Computed values

At the HSE06+BSE level, ScAl2N3 (P3m1) (at 12 GPa) shows a binding energy of the lowest direct exciton of 0.476 eV, an energy of the lowest bright exciton of 3.876 eV and a refractive index at 589 nm with excitons of 2.451.
At the G0W0+BSE level, H2HgF4 (C2/m) (at 6 GPa) shows a binding energy of the lowest direct exciton of 1.546 eV and a refractive index at 589 nm with excitons of 1.546.
At the HSE06+BSE level, barium fluosilicate (Fm-3m) (+3% biaxial strain in the (001) plane) shows a binding energy of the lowest direct exciton of 2.132 eV and a refractive index at 589 nm with excitons of 1.371.
At the evGW0+BSE level, Rb2HgSe (Fm-3m) (on the lattice of Cs2HgSe) shows a binding energy of the lowest direct exciton of 0.401 eV and an energy of the lowest bright exciton of 2.563 eV.
According to HSE06+BSE, SrGeTeO6 (P312) has a binding energy of the lowest direct exciton of 1.263 eV, an energy of the lowest bright exciton of 4.572 eV and a refractive index at 589 nm with excitons of 1.873.
According to HSE06+BSE, K2HfCl2Br4 (C2/m) has a binding energy of the lowest direct exciton of 1.511 eV, an energy of the lowest bright exciton of 3.078 eV and a refractive index at 589 nm with excitons of 1.981.
According to G0W0+BSE, ordered Ba0.5Ca0.5O2 (C2/m) has a binding energy of the lowest direct exciton of 2.181 eV and a refractive index at 589 nm with excitons of 1.815.
According to G0W0+BSE, Ag2SrCdCl6 (R3) has a binding energy of the lowest direct exciton of 0.635 eV and a refractive index at 589 nm with excitons of 1.843.
According to HSE06+BSE, SiO2 (Pna21) has a binding energy of the lowest direct exciton of 1.331 eV and a refractive index at 589 nm with excitons of 1.547. When SiO2 (quartz, P3121) is measured, the refractive index is 1.544 (optical frequencies). When SiO2 (α-quartz, P3121) is measured, the exciton binding energy is 0.6 eV (single crystal, approximate, absorption edge minus first exciton peak).
At the HSE06+BSE level, CsK2AsO4 (I-42m) (at 10 GPa) shows a binding energy of the lowest direct exciton of 1.116 eV and a refractive index at 589 nm with excitons of 1.783.
At the HSE06+BSE level, Al2SnI6 (R3) shows a binding energy of the lowest direct exciton of 0.629 eV and an energy of the lowest bright exciton of 2.444 eV.
At the HSE06+BSE level, LaHfNbO6 (P-31c) (+1% biaxial strain in the (0001) plane) (remark: doubtful) shows a binding energy of the lowest direct exciton of 0.917 eV, an energy of the lowest bright exciton of 4.596 eV and a refractive index at 589 nm with excitons of 2.173.